DFT results

14.9 H/nm² adsorbed on the initially bare 4H-SiC (11-20) surface, 1.07 nm² cell
functional: HSE06//r2SCAN+rVV10
remark: r2SCAN+rVV10 missed its lab check on level shifts
vacuum level shift relative to the unmodified surface, referenced to the electrostatic potential deep in the slab: -0.91 eV